Simulation summary

formula, space group, theory, CBM effective mass [m₀]
Ga2PbBr6, R3, optPBE-vdW, 0.52